Simulation summary

Compound, Case, Functional, Remark, Thermodynamically stable charge state for all Fermi levels in the gap of amorphous InGaZn₄O₇ [e]
Mg on Zn's site near the interface of amorphous Al2O3 on amorphous InGaZn4O7, 2.4 Å into the amorphous InGaZn4O7 from interface 1, HSE06, one site in one model; shallow levels aren't counted, 0.00